DFT results

Q: What does LDA give for the (100) surface of orthorhombic Hg3STe2 (Imm2, orthorhombic) (thickness t = 8.9 Å)?
A: The valence band maximum below the vacuum level is 5.20 eV.

Task: estimate the PBEsol result for the (100) surface of monoclinic CaBiS2Cl (C2/m, monoclinic) (thickness t = 6.6 Å).
Answer: surface formation energy 0.46 J m⁻²

Task: estimate the PBEsol result for the (110) surface of MnRuCoSi (F-43m) (6.1 Å film).
Answer: electronic density of states near the Fermi level (within about 0.2 eV) 0.901 states/eV per atom, spin polarisation near the Fermi level 17.29 % and largest local magnetic moment (spin contribution) 3.236 Bohr magnetons

Q: What does r²SCAN+SOC give for Al-site Si (6-fold site) in trigonal Cu2Al3 (P-3m1, trigonal) (1 in every 18 substituted)?
A: The electronic density of states near the Fermi level (within about 0.4 eV) is 0.242 states/eV per atom.

Q: What does r²SCAN+SOC give for the (100) surface of Zr2AgAl2 (P4/mbm) (6.6 Å film) (remark: doubtful: it includes the strain energy of another functional's geometry)?
A: The surface formation energy is 1.90 J m⁻².

Task: estimate the r2SCAN result for Se-site I (next to 1 Cd and 3 Mg) in trigonal MgCdZnSe3 (P3m1, trigonal) (1 in every 12 substituted).
Answer: unit cell dimension a 4.244 angstrom, unit cell dimension c 10.43 angstrom, average of the 4 shortest interatomic distances from the doping site 2.977 angstrom and change in cell volume per atom 4.652 %

Q: What does HSE06 give for the (0001) surface of rhombohedral Pd3AuSb8 (R-3, rhombohedral) (thickness t = 3.8 Å)?
A: The computed VBM–CBM gap is 0.00 eV.

Q: What does HSE06 give for the (110) surface of Ga3As2Sb (Cmc21) (12.1 Å film)?
A: The avg. NN distance rNN is 2.473 angstrom, the film thickness measured between the outermost atomic centers is 11.50 angstrom and the shortest interatomic distance is 2.399 angstrom.